CuPb2As3 (Cc) | DFT (PBEsol) | bulk modulus: 55 GPa
La2CuAuZn4Ge2 (Amm2) | r2SCAN meta-GGA | bulk modulus: 88 GPa